| Formula | Symmetry | Functional | Remark | net magnetic moment μ [μ_B/atom] |
|---|---|---|---|---|
| SrIrO3 | Pnma | r2SCAN meta-GGA | the magnetic order is undecided | 0.00 |